{"compound": "DyCuOSe", "space_group": "P4/nmm", "system": "Ni on Cu's site", "method": "r²SCAN, against HSE06's band edges", "remark": "4f levels left out", "EC − ED [eV]": 1.68, "depth of the defect's deepest level from the nearer band edge [eV]": 0.95, "depth of the impurity acceptor level above the top of the valence band [eV]": 1.45}
{"compound": "Ca3NPt", "space_group": "Pnma", "system": "(1 0 0) face", "method": "r²SCAN", "specific surface energy [J/m²]": 0.78}
{"compound": "Ca2Ga3", "space_group": "Immm", "system": "(1 1 2) face", "method": "r²SCAN", "specific surface energy [J/m²]": 0.70}
{"compound": "Pb2Se4Si", "space_group": "P21/c", "system": "neutral V(Se) defect", "method": "r²SCAN+rVV10", "net magnetic moment of the vacancy supercell relative to the pristine supercell [Bohr magnetons]": 0.00}
{"compound": "AgAl5Se8", "space_group": "F-43m", "method": "HSE06", "theoretical band gap [eV]": 1.36}
{"compound": "As2CdK4", "space_group": "R-3m", "method": "HSE06", "theoretical smallest direct gap [eV]": 1.33}
{"compound": "Hf3N2Ta", "space_group": "P21/m", "system": "neutral V(N) defect", "method": "r²SCAN", "net magnetic moment of the vacancy supercell relative to the pristine supercell [Bohr magnetons]": 0.00}
{"compound": "CaLu2Se4", "space_group": "Pnma", "method": "HSE06", "theoretical band gap [eV]": 1.99}
{"compound": "Ca2Cl2Se", "space_group": "P-3m1", "method": "HSE06", "theoretical band gap [eV]": 4.31}
{"compound": "AlBBaO4", "space_group": "C2", "method": "DD-r²SCANH with spin-orbit coupling", "DD-r²SCANH direct–fundamental gap difference Eg,dir − Eg [eV]": 0.01}
{"compound": "Ba7CdGa32O56", "space_group": "C2", "method": "HSE06", "theoretical SOC-corrected band gap [eV]": 3.92}
{"compound": "perovskite gadolinium manganite", "method": "r²SCAN", "elongation of the Wulff shape": 1.04, "flatness of the minimum-surface-energy crystal shape": 1.096, "area-averaged γ of the equilibrium crystal shape (ECS) [J/m²]": 1.23, "formation energy of a 5-nanometer particle [eV/atom]": -2.859, "Wulff crystal sphericity": 0.92}
{"compound": "Ti2V4O9", "space_group": "P-3c1", "system": "(01-12) surface", "method": "r²SCAN+U", "specific surface energy [J/m²]": 1.45}
{"compound": "OTi6", "space_group": "P-31m", "method": "r²SCAN+rVV10", "bulk modulus K [GPa]": 144}
{"compound": "CdGeS4Sr", "space_group": "Ama2", "experiment": "density = 3.908 g/cm³ (orthorhombic, X-ray density)", "method": "r²SCAN", "calculated density [g/cm^3]": 3.83, "energy above the convex hull of competing phases [meV per atom]": -31, "E_coh [eV/atom]": 3.80}
{"compound": "AsGa3In28O48", "space_group": "P-1", "method": "r²SCAN", "bulk modulus K [GPa]": 171}
{"compound": "AgF4Hg", "space_group": "I4/mcm", "method": "HSE06", "theoretical smallest direct gap [eV]": 3.23, "theoretical SOC-corrected band gap [eV]": 2.53}
{"compound": "ruthenium(VIII) oxide", "space_group": "P-43n", "system": "(1 1 1) face", "method": "r²SCAN+rVV10", "specific surface energy [J/m²]": 0.19}
{"compound": "Hf4N5", "space_group": "I4/m", "method": "LDA", "ΔEf [eV/atom]": -1.97}
{"compound": "MgV4O8", "space_group": "Imm2", "method": "r²SCAN+U", "ΔEf [eV/atom]": -2.52}
{"compound": "BiNb3O9", "space_group": "P21", "system": "non-spin-polarized", "method": "r²SCANh", "theoretical smallest direct gap [eV]": 3.79, "calculated density [g/cm^3]": 6.20}
{"compound": "dehydroxylated pyrophyllite (Al2Si4O11)", "space_group": "P-1", "method": "TASK", "theoretical Eg,dir^TASK − Eg,fund^TASK [eV]": 0.00}
{"compound": "zincblende zinc(II) selenide", "space_group": "F-43m", "experiment": "bulk modulus = 64.57 GPa", "method": "r²SCAN", "bulk modulus K [GPa]": 66}
{"compound": "γ-tin(II) fluoride", "space_group": "P41212", "method": "HSE06+D3", "net magnetization [Bohr magnetons per atom]": 0.00}